Simulation summary

## the reaction SiHCl3* → SiHCl2* + Cl* on Si-terminated CoSi2(111) precovered with 5.4 Co per nm², 1.12 nm² cell
rev-vdW-DF2 results
remark: this method missed its lab check on clean surfaces' barriers; the program warned about an electronic state; DFT didn't follow the whole path
reverse Ea relative to isolated adsorbed products: 1.84 eV
ETS relative to the gas-phase reactant: -0.74 eV

## β-Si3N4(0001) with 6.0 NH2 and 6.0 NH per nm², etch step (*N)SiF3 + HCl(g) + H2O(g) → *NH + H2O(g) + SiClF3(g) (HCl breaking the last Si-N back bond, with H2O as the proton's relay; once the site has reacted with 2 HF; the site also has a dative bond), 1.50 nm² cell
ωB97M-V//r2SCAN+rVV10 with a CCSD(T) cluster correction results
remark: r2SCAN+rVV10 missed its lab check on barriers; a higher saddle may lie on the way; other bonds change too; the reference surface relaxed to a lower form; the saddle covers only a later part of the step
E(TS) − E(adsorbed state): 1.43 eV
transition state energy with respect to the separated reactants: 0.06 eV
overall energy barrier, desorption included (largest energy rise from any state to any later state): 1.43 eV

## a-InGaO (In:Ga = 1:1), O atom (bonded to 3 Ga; 3.46 Å from the defect) at an O vacancy holding one H (charge -1; as H on metal; the missing O was bonded to 1 In and 2 Ga; nearest metals Ga at 2.0 Å, Ga at 2.2 Å, In at 2.3 Å, In at 2.8 Å and In at 3.5 Å)
r2SCAN results
remark: not checked against measurements; a learned potential made the glass; metals trap two of the electrons, and in HSE06 such forms are almost never as stable as charge +1; includes a lasting rearrangement of the glass; without the cell's charged background, about 0.2 eV higher per unit of positive charge; with the core hole its sign may differ
initial-state oxygen 1s core-electron binding energy minus its mean value in the film without defects: -0.55 eV
initial-state ΔBE(O 1s) vs. the same atom without the defect: -0.06 eV

## splitting of SiHCH3* into CH3* and SiH* on the scandium/silicon-terminated (010) face of ScSi (c the shortest axis, b the longest)
optB88-vdW//rev-vdW-DF2 results
remark: the same calculation in rev-vdW-DF2 missed its lab check
activation energy from the adsorbed reactant: 0.52 eV

## amorphous form of Ga2O3, O vacancy with one H 3.4 Å away (charge 0; as H on metal; the missing O was bonded to 3 Ga; the metals nearest to the vacant site are Ga at 2.2 Å, Ga at 2.4 Å, Ga at 2.6 Å, Ga at 3.1 Å and Ga at 3.3 Å)
LAK on r2SCAN geometries results
remark: not checked against measurements; a learned potential made the glass; this form is never the stable one in HSE06
In, Ga and H hyperfine-induced ESR width (SD of the full spectrum about its centre): 184.0 mT
rms width of the whole ESR spectrum from In, Ga and H hyperfine coupling with the dominant nucleus omitted: 2.4 mT
fractional spin participation ratio in a supercell of approximately 180 atoms: 0.016

## magnesium aluminate spinel [Fd-3m, cubic], Sb-for-Al substitution
HSE06 results
remark: the host's gap may be too narrow
E(2+/0) - E_VBM: 4.11 eV
E_CBM - E(2+/0): 3.07 eV
E(0/2−) - E_VBM: 6.10 eV
E_CBM - E(0/2−): 1.08 eV

## rutile titanium dioxide [P42/mnm, tetragonal], Al-for-Ti substitution complexed with a Ga-for-Ti substitution, charge -1, spin 1/2, about C1 symmetry, nucleus: O with 2 Ti at 1.89 to 1.99 Å and 1 Al at 1.94 Å, 2.69 Å from the atom with the most spin, mean of 2 alike
HSE06 results
remark: this charge is never the stable one
principal component of A(¹⁷O) with the smallest absolute value: -1.57 MHz
intermediate-magnitude principal value of the ¹⁷O hyperfine tensor: -1.78 MHz
largest-magnitude principal value of the ¹⁷O hyperfine tensor: -15.7 MHz
core spin-polarisation contribution to A_iso(¹⁷O): 3.75 MHz

## monoclinic Al7BN8 [Cm, monoclinic], Mn-for-Al substitution, ordered alloy, 4b site with 4 N nearest neighbors at an average distance of 1.90 Å, chemical potentials set to those of the pure elements
HSE06 results
remark: a hybrid suits this metal reservoir poorly; not checked against measurements
formation energy for EF in the middle of the band gap: 2.40 eV
stable charge state q at midgap EF: -1 e
charge-state +2 formation energy (EF at the VB maximum): 0.15 eV
charge-state +1 formation energy (EF at the VB maximum): 1.31 eV
charge-state 0 formation energy (EF at the VB maximum): 2.71 eV
charge-state -1 formation energy (EF at the VB maximum): 4.93 eV

## CH3CH2CH2CH* → CH3CH2CH2C* + H* on η2-CuAl(001) (Al/Cu-terminated, axis convention b < c < a)
harmonic transition-state theory on rev-vdW-DF2 results
remark: this method missed its lab check on barriers
log₁₀ of the forward rate constant kf (s⁻¹) at 200 °C: -2.9
log₁₀ of the forward rate constant kf (s⁻¹) at 300 °C: -0.1
log₁₀ of the forward rate constant kf (s⁻¹) at 400 °C: 2.0
base-10 logarithm of the per-site reverse rate constant in s⁻¹ at 300 °C and unit coverages: 3.6

## the reaction cyclo[C(CHCH2)CH(O)CHCHCH]* → cyclo[C(CHCH)CH(O)CHCHCH]* + H* on Rh(100)
r2SCAN+rVV10//rev-vdW-DF2 results
remark: the same calculation in rev-vdW-DF2 missed its lab check
activation energy from the adsorbed reactant: 0.41 eV

## vapor-phase HI addition to MoOCl3 producing Mo(OH)Cl3I
transition-state theory with Eckart tunneling on ωB97M-V//ωB97X-D3(BJ) results
remark: not checked against measurements; may be far slower at low pressure
log10 of the high-pressure-limit rate constant (cm³ molecule⁻¹ s⁻¹) at 100 °C: -22.2
log10 of the high-pressure-limit rate constant (cm³ molecule⁻¹ s⁻¹) at 200 °C: -20.6
log10 of the high-pressure-limit rate constant (cm³ molecule⁻¹ s⁻¹) at 300 °C: -19.4
log10 of the high-pressure-limit rate constant (cm³ molecule⁻¹ s⁻¹) at 400 °C: -18.6

## gallium phosphide (GaP), Ta-for-Ga substitution, charge 0, spin 1, about Td symmetry, nucleus: Ga with 4 P at 2.36 Å, 7.72 Å from the atom with the most spin, mean of 12 alike
PBEsol on HSE06 geometries results
remark: the isotropic part lacks core polarization
isotropic hf interaction constant a of ⁶⁹Ga: 4.34 MHz
anisotropic part (A∥ − a_iso)/2 of the ⁶⁹Ga hyperfine interaction: 0.20 MHz

## hydroxylated monoclinic HfO2(001), with 7.6 bridging OH per nm², surface O atom (bonded to H and 2 Hf; donating an H bond to O; 0.3 Å below the adsorbate-free surface's top heavy atom) beside the adsorbed product of the step O-H* + O-HfCl3* → (O)2HfCl2* + HCl (earlier: HfCl4 binds at O-H and loses Cl as HCl), coverage 0.95 per nm²
HSE06 ΔSCF on r2SCAN+rVV10 geometries results
remark: its lab check passed, but had no case like this; the product may have lower forms
O 1s BE (vs. E_vac of the adsorbate-free surface, one-point calibration to experiment): 536.23 eV
O 1s binding energy shift relative to the substrate peak: 0.92 eV

## reaction Ir(EtCp)(cod)* + O* → Ir(cyclo[CH2CH2CHCHCH2CHCHCH])(EtCp)* + OH* on Ir(100), cod: 1,5-cyclooctadiene
optB88-vdW//rev-vdW-DF2 results
remark: this method puts whole depositions too far uphill; an adsorbate's ring lies on the surface, and has nearly left its metal
reaction energy E_rxn, non-interacting separate adsorbates: -2.92 eV

## combined attack of HF and H3O⁺ on a SiH3-GeH3 cluster representing SiGe with Si–Ge bond rupture in aqueous medium, with 3 extra waters treated explicitly, 1 mol L⁻¹ preassembled etchant, direct pathway involving no adduct
B3LYP-D4/C-PCM results
remark: this method missed its lab check; ωB97M-V's barriers for Ge and SiGe are far above those from measured etch rates
free-energy increase ΔG at 25 °C between the two states identified by ωB97M-V as setting the barrier: 136.0 kJ mol⁻¹

## atomic N adsorbed on AlN(10-10), with one F on each top Al and one H on each top N, at an adsorbate coverage of 1.08 per square nanometre
HSE06-D3//r2SCAN+rVV10 results
remark: not checked against measurements; a bond of the surface opens
E_slab+ads − E_slab − E_ads,free: -1.91 eV
E_ads (vs. ½ N2): 3.00 eV

## rutile germanium dioxide [P42/mnm, tetragonal], As-for-Ge substitution complexed with a Ga-for-Ge substitution, charge 0, atom: O with 1 As at 1.80 Å, 1 Ge at 1.92 Å and 1 Ga at 1.97 Å, 1.8 Å from the defect
r2SCAN results
O Bader charge q (ground state): -1.24 e
Bader charge difference Δq of O (defective minus pristine crystal): 0.05 e

## pristine Cu(100) slab, band of the symmetric N-C stretch of CH3 bonded to N (one mode per cell) at the reacting site after the step SiMe3(NMe2) → SiMe3* + NMe2*, 1.0 nm² surface cell
r2SCAN+rVV10 results
remark: such values missed their lab check in r2SCAN+rVV10; the product may have lower forms
harmonic frequency ω: 922 cm^-1
ω_harm (D in place of H): 803 cm^-1

## hexagonal zirconium diboride (ZrB2) [P6/mmm, hexagonal], Cd-for-B substitution, element-rich limits at μi = μi(pure element) or where a vacancy formation energy reaches zero, other compounds neglected
PBEsol on r2SCAN geometries results
remark: not checked against measurements; may not be converged with the cell's size
solution energy of Cd under Zr-rich conditions, relative to bulk Cd: 4.63 eV
solution energy of Cd under B-rich conditions, relative to bulk Cd: 6.25 eV

## cubic germanium (Ge) [Fd-3m, cubic], Ag interstitial at the 30° Shockley partial dislocation, Burgers vector 1/6⟨112⟩, line along ⟨110⟩, glide plane (111), core structure: glide set, with its core atoms paired along the line, one defect per 16.1 Å of line
r2SCAN results
distance between Ag and its closest neighboring atom at the core, charge +1: 2.78 Å
Löwdin Q(Ag), core site, charge state +1: 0.70 e
distance r from the core center, most stable site, charge state +1: 1.0 Å
excess Voronoi volume, in the undecorated dislocation core, of the lowest-energy site for defect charge +1: 3.9 %

## a-InGaO (In:Ga = 1:5), O atom (bonded to 3 Ga at 1.82 to 1.99 Å), pristine, quenched model 8
LAK on r2SCAN geometries results
remark: such values missed their lab check; a learned potential made the glass
C_Q(¹⁷O): 4.64 MHz

## gallium nitride (GaN), Li-for-Ga substitution complexed with an O-for-N substitution, charge 0, spin 1/2, about Cs symmetry, nucleus: N with 3 Ga at 1.94 Å, with the most spin
r2SCAN on HSE06 geometries results
remark: in a test radical the isotropic part was over 25% off the all-electron value
isotropic part of the nitrogen-14 hyperfine tensor: 48.5 MHz
axial part b of the ¹⁴N hyperfine interaction (A∥ = a_iso + 2b): 33.0 MHz

## the aqueous conversion of [Mg(C4H3O6)(H2O)4]⁻ (octahedral, singlet, ligand bound by 1 alcohol O and 1 alcohol OH, protonated at coordinated alcohol O) to [Mg(C4H3O6)(H2O)3]⁻ (octahedral, singlet, ligand bound by 1 alcohol O, 1 alcohol OH and 1 carboxyl O, protonated at coordinated alcohol O), balanced by liquid water; ligand, in any protonation state: L-tartrate
PBE0-D3(BJ)/SMD//B3LYP-D4 with no outer waters results
remark: not checked against measurements
standard Gibbs energy difference (products − reactants) at 25 °C: -4.8 kJ mol⁻¹

## unsupported w-ZnO(0001) film (P6_3mc, 6 cation layers), OH⁻/H⁺ adsorbed on the positive/negative polar surface, 4 of each per 2×2 supercell of area 36 Å²
r2SCAN+rVV10 results
remark: not checked against measurements; without spin, though a triplet is lower in r2SCAN+rVV10
⟨d_bond⟩ in cation layer 1 from the P+ face: 2.113 Å
⟨d_bond⟩ in cation layer 2 from the P+ face: 1.964 Å
⟨d_bond⟩ in cation layer 3 from the P+ face: 1.970 Å
⟨d_bond⟩ in cation layer 4 from the P+ face: 1.971 Å
⟨d_bond⟩ in cation layer 5 from the P+ face: 1.972 Å
⟨d_bond⟩ in cation layer 6 from the P+ face: 2.013 Å